According to r²SCAN ΔSCF on r²SCAN+rVV10 geometries, a surface Ir atom (bonded to 9 Ir, and to S of the adsorbate; 1.1 Å below the adsorbate-free surface's top heavy atom) beside intact adsorbed MeSH on Ir(111) with one fcc-bound O atom per four top-layer Ir atoms (2×2 periodicity) (surface concentration Γ = 0.98 nm⁻²) (remark: its lab check passed, but had no case like this) has an Ir 4f7/2 binding energy (referenced to the Fermi level, calibrated to one measured line) of 60.52 eV, an E_B(Ir 4f7/2) − E_B(substrate Ir 4f7/2) of -0.29 eV, an initial-state term of ΔE_B(Ir 4f7/2) relative to the substrate line of -0.47 eV and a final-state (screening) contribution to the Ir 4f7/2 binding energy shift from the substrate line of 0.18 eV.